DFT results

Q: What does DFT (LDA) give for Co4GeSi3 in R3, #146 (at 16 GPa)?
A: The volume is 10.1 Å^3/atom.